Computed values

SrGaTaS5 [C2/c]; HSE06; computed band gap E_g 0.84 eV